Simulation summary

crystal & system & functional & remark & Hf-O bond length (min) [Å] & distance from Hf to its farthest bonded O neighbor [Å] & Hf-F bond length (min) [Å] & distance from Hf to its farthest bonded F neighbor [Å] & bonded Hf–H distance [Å] \\
\hline
F-terminated monoclinic HfO2(001) (7.6 bridging F/nm²) & surface Hf atom (bonded to 4 O, 2 F and H; 1.1 Å below the adsorbate-free surface's top heavy atom) beside intact adsorbed B2H6, θ = 0.95 nm⁻² & r²SCAN+rVV10 & one of several forms of this termination; the surface is metastable, as it has a lower form; at best metastable, as a reacted form is lower & 1.94 & 2.19 & 2.09 & 2.14 & 2.26 \\